Calculated properties

r2SCAN ΔSCF on r2SCAN+rVV10 geometries gives an N atom (bonded to 2 C and Zr, and to Ta of the surface; N-C 1.47 to 1.48 Å, N-Zr 2.33 Å, N-surface Ta 2.33 Å; one of 2 alike) of intact adsorbed Zr(NEtMe)4 on clean, distorted cubic TaN(100) surface (surface coverage 0.65 nm⁻²) (remark: not checked against measurements; the thin slab distorts; the surface is metastable, as it has a lower form; the slab is probably too thin, so it may be 0.4 eV off) an initial-state part of the N 1s shift (relative to N bonded to 2 C and Zr in gaseous Zr(NEtMe)4, after adding the adsorbate-free surface's work function) of 1.55 eV.

r2SCAN ΔSCF on r2SCAN+rVV10 geometries predicts that an N atom (bonded to 2 C and Hf, and to Ti of the surface; one of 3 alike) of intact adsorbed Hf(NEtMe)4 on pristine TiN(100) (surface coverage 0.56 nm⁻²) (remark: its lab check passed, but had no case like this) has an initial-state term of ΔE_B(N 1s) relative to the substrate line of 0.79 eV.